Simulation summary

HfN (space group Fm-3m), Os diffusion by exchange with a vacancy, Hf-site substitutional–vacancy pair, vacancy also on the Hf site by DFT (r2SCAN) (remark: not checked against measurements; activation energies built on it missed their lab check) → migration barrier (in all three dimensions) 2.58 eV, top of the highest hop in which the guest moves (above the lowest guest-vacancy pair) 2.58 eV
Mo(110) bearing 0.5 ML O at threefold hollow sites in a (2×1) arrangement, band of the rock of CH3 bonded to Si (mixed with the antisymmetric Si-C stretch of CH3 bonded to Si; the 3rd highest in wavenumber of 3 such; 3 modes per cell) at the reacting site after the step SiMe3(NMe2) → SiMe3* + NMe2*, simulation cell of 1.1 nm² by DFT-PBEsol (remark: such values missed their lab check in r2SCAN+rVV10; the product may have lower forms) → harmonic wavenumber (intensity-weighted mean) 653 cm-1
diamond cubic Si (space group Fd-3m), Au on Si's site next to interstitial Li, charge -1, spin 1/2, about C1 symmetry, nucleus: Si with 4 Si at 2.33 to 2.36 Å, 5.92 Å from the atom with the most spin by hybrid DFT (HSE06) → net spin on the atom (in its Voronoi cell) 0.027 electrons, net s spin on the atom (in its PAW sphere) 0.002 electrons, net p spin on the atom (in its PAW sphere) 0.010 electrons, net d spin on the atom (in its PAW sphere) 0.001 electrons
otherwise clean InSb(110), reaction H2(g) + Cl* → H* + HCl(g) (exchange with a surface group; the molecule's H atom bonds to the surface group's Cl atom, and the rest of the molecule stays on the surface) at a surface In atom, a neighbouring Sb bears H, 1.80 nm² cell by r2SCAN+rVV10 → H-Cl distance at the transition state (a bond that the reaction forms) 1.30 Å, H-H distance at the transition state (a bond that the reaction breaks) 2.20 Å, In-Cl distance at the transition state (a bond that the reaction breaks) 3.05 Å, lower bound on the transition state's imaginary frequency 23 cm-1
α-cristobalite SiO2(101) surface with 4.9 single silanol groups per nm², band of the Si-O stretch of OH bonded to Si (mixed with the bend of OH bonded to Si; motion of the slab's own bonds; 9 modes per cell) at the reacting site before the step O-H* + Si(nPr)(OMe)3 → O-Si(nPr)(OMe)2* + MeOH, simulation cell of 1.6 nm² by r2SCAN+rVV10 → mean length of the stretching bonds 1.630 Å, Cartesian force constant between the bond's two atoms (along the bond) 26.3 eV/Å², share of the named motion in the band 54 %
oxidative addition Rh(CH2CHCH2)(CO)2(g) + CH4(g) → RhH(CH2CHCH2)(CH3)(CO)2(g) by ωB97X-D3(BJ) (remark: a species has a lower, rearranged form) → Hirshfeld charge on the Rh in the product 0.31 e
HfSiO4 (space group I41/amd), Si_{Hf}–Al_{Si} center, charge -2, spin 1/2, about C1 symmetry, nucleus: O with 2 Si at 1.65 to 1.76 Å and 1 Hf at 2.35 Å, 1.76 Å from the atom with the most spin by DD-PBE0 on HSE06 geometries → isotropic ¹⁷O hyperfine coupling a -87.1 MHz, axial ¹⁷O hyperfine coupling b (A∥ = a + 2b) -7.76 MHz, quadrupole coupling eQVzz/h of ¹⁷O -4.81 MHz, net spin on the atom (in its Voronoi cell) 0.052 electrons
amorphous indium-gallium oxide (1:1 In:Ga), O atom (bonded to 2 In and 1 Ga at 1.84 to 2.12 Å), sample 8, generated by quenching, no defect introduced by LAK on r2SCAN geometries (remark: such values missed their lab check; a learned potential made the glass) → quadrupole coupling C_Q of ¹⁷O 3.53 MHz
SiH2Cl2* dissociation to SiH2Cl* + Cl* on the Ni/Si termination of NiSi(111), EtCp-precovered at 1.9 nm⁻², A = 1.54 nm² by optB88-vdW//rev-vdW-DF2 (remark: the same calculation in rev-vdW-DF2 missed its lab check on clean surfaces' barriers; only an estimate, as no saddle converged) → reverse activation barrier from the separately adsorbed products 1.63 eV
gas-phase ion-pair formation e⁻ + AsMe2(NEt2) → AsMe(NEt2)⁺ + CH3⁻ + e⁻ by ωB97M-V//ωB97X-D3(BJ) (remark: not checked against measurements) → thermochemical threshold energy at 0 K 8.74 eV
SiI2N(CH3)2 adsorbed on tetragonal MoSi2(110) with mixed Mo/Si termination by optB88-vdW//rev-vdW-DF2 (remark: the same calculation in rev-vdW-DF2 missed its lab check; an adsorbate has partly split; some starts fell apart, so it may be short-lived) → formation energy (against CH4(g), NH3(g), SiH4(g), HI(g) and H2(g)) -2.86 eV
NiSi2 (space group Fm-3m), Zn_{Ni} defect by DFT (r2SCAN) (remark: not checked against measurements) → solution energy (against bulk Zn and bulk Ni) 3.38 eV
gaseous FeH2(CO)2, name: dicarbonyldihydridoiron by G0W0@ωB97X-D3(BJ)//ωB97X-D3(BJ) (remark: not checked against measurements) → binding energy of occupied level 7 (counted from the highest, with levels of like energy grouped) 11.5 eV, binding energy of occupied level 8 (counted from the highest, with levels of like energy grouped) 12.4 eV, binding energy of occupied level 9 (counted from the highest, with levels of like energy grouped) 15.1 eV, binding energy of occupied level 10 (counted from the highest, with levels of like energy grouped) 16.6 eV, binding energy of occupied level 11 (counted from the highest, with levels of like energy grouped) 17.0 eV, binding energy of occupied level 12 (counted from the highest, with levels of like energy grouped) 19.6 eV
reaction [Ag(H2O)5]⁺ + Br⁻ ⇌ [AgBr(H2O)2] + 3 H2O in aqueous solution by LC-ωPBE-D3(BJ)/SMD//B3LYP-D4 with no outer waters (remark: the same calculation in ωB97M-V/SMD missed its lab check; the method's mean absolute error on like measurements is 10.4 log units; a structure keeps a stray imaginary mode) → log10 of the binding constant at 25 °C 14.4
aqueous-phase reaction between Br2 and Zn(OH)(SH)(H2O)2 forming SHBr and ZnBr(OH)(H2O)2, 1 M in pure H2O, no dissociation, no explicit solvent waters by DLPNO-CCSD(T)/CBS//B3LYP-D4 plus ωB97M-V/SMD solvation (remark: checked against only a few measurements) → Gibbs energy of reaction at 25 °C -95.5 kJ/mol
HfO2 (space group Pca21), Ta_{Hf}–Sr_{Hf} center, charge -2, spin 1/2, about C1 symmetry, nucleus: Hf with 7 O at 2.03 to 2.25 Å, 3.37 Å from the atom with the most spin by r2SCAN on HSE06 geometries (remark: the electron may be partly the host's own) → net spin on the atom (in its Voronoi cell) 0.010 electrons
Si2Cl6 on an otherwise clean Cu(100) surface, coverage 0.99 per nm², reacted: split into Si2Cl5 (on Cu) and Cl (on Cu), 1 Si-Cl bond opened by r2SCAN+rVV10 (remark: this method missed its lab check; other products may be lower) → reactive adsorption energy from the gas (negative if exothermic) -2.46 eV
amorphous indium-zinc oxide (5:1 In:Zn), In atom (bonded to 6 O; to 5 O without the defect; 3.37 Å from the defect) at interstitial H (charge +1; as a hydroxyl; nearest metals Zn at 2.5 Å, In at 2.6 Å, In at 2.7 Å, In at 2.9 Å and In at 3.1 Å) by LAK on r2SCAN geometries (remark: such values missed their lab check, which had only other elements; a learned potential made the glass) → quadrupole coupling C_Q of ¹¹⁵In 222 MHz
alpha-Al2O3 (space group R-3c), interstitial Pt, net spin 0 μB at charge 0 and 1 μB at charge -1, in a metastable form at charge 0 by HISS (remark: one charge is never the lowest (negative U); one vibration describes it poorly; from an extrapolated curve; such values missed their lab check) → Huang Rhys factor (charge -1, from the geometry of charge 0) 90
Mn substituting for Si at the Σ5 (310)[001] symmetric tilt grain boundary in fluorite CoSi2, substituting on the most open Si site, one solute atom per 0.89 nm² by DFT (r2SCAN) (remark: not checked against measurements) → segregation energy from a substitutional site in bulk CoSi2 (negative if bound) -0.64 eV
amorphous In-Ga-Zn oxide (In:Ga:Zn = 1:3:6), Ga atom (neighbours O at 1.84, 1.88 and 1.95 Å; H at 1.54 Å; nearest metal Zn at 2.86 Å; 1.54 Å from the defect) at an O vacancy holding one H (charge -1; as H on metal; the missing O was bonded to 2 Ga and 1 Zn; nearest metals Ga at 1.7 Å, Zn at 1.9 Å, Ga at 2.5 Å, Zn at 3.2 Å and Ga at 3.3 Å) by LAK ΔSCF on r2SCAN geometries (remark: not checked against measurements; a learned potential made the glass; it may ionize in a larger cell; metals trap two of the electrons, and in HSE06 such forms are almost never as stable as charge +1; without the cell's charged background, about 0.2 eV higher per unit of positive charge) → core-level Ga 2p binding-energy shift (relative to its element's mean in the defect-free film) -0.06 eV
gas-phase addition Mo((CH3)3CN)2Cl2 + NH3 → Mo((CH3)3CNH)((CH3)3CN)(NH2)Cl2 by transition-state theory with Eckart tunneling on ωB97M-V//ωB97X-D3(BJ) (remark: not checked against measurements; may be far slower at low pressure) → log10 of the reaction probability per collision (100 °C, high-pressure limit) -16.0, log10 of the reaction probability per collision (200 °C, high-pressure limit) -13.9, log10 of the reaction probability per collision (300 °C, high-pressure limit) -12.4, log10 of the reaction probability per collision (400 °C, high-pressure limit) -11.3
aqueous conversion of [Ce(C4H4O5)(H2O)6]⁺ (tricapped trigonal prismatic, doublet, ligand bound by 1 alcohol OH and 2 carboxyl O, protonated at coordinated alcohol O) to [Ce(C4H4O5)(H2O)6]⁺ (square antiprismatic, doublet, ligand bound by 2 carboxyl O, protonated at alcohol O), ligand, in any protonation state: L-malate by LC-ωPBE-D3(BJ)/SMD//B3LYP-D4 with no outer waters (remark: not checked against measurements) → standard Gibbs energy change at 25 °C 9.7 kJ/mol
substrate-free HfO2 film with a thickness of 6 cation layers, cut parallel to the (010) plane of the polar Pca21 crystal, polar axis c, 2×1 cell, bare, doped with 2 Gd for Hf and 1 O vacancy per 53 Å² cell, dopants in the outermost cation layer at the face with the higher vacuum level before doping by r2SCAN+rVV10 (remark: not checked against measurements) → solution energy (taking up bixbyite Gd2O3 and giving off monoclinic HfO2) -0.289 eV per Gd, change on doping in the vacuum-level step (face with the higher vacuum level before doping minus face with the lower vacuum level before doping) -1.89 eV